Compound & System & Theory & Remark & Initial-state Hf 4f binding-energy shift caused by the defect (one atom 3.3 Å from the defect's centre) [eV] \\
\hline
o-phase Hf$_{0.5}$Zr$_{0.5}$O$_{2}$ MIM stack (TiN(111) electrodes, O excess of 5.6 atoms nm⁻²) & Si on Ti's site (in the electrode's outer plane that the polarization points towards; nearest its centre are Si at 0.0 Å, N at 1.8 Å and O at 1.8 Å) in a stack & PBEsol on r2SCAN geometries & atoms' shifts narrowly missed their lab check; one small model of the interface; the oxide has a head-to-head domain wall & 0.10 \\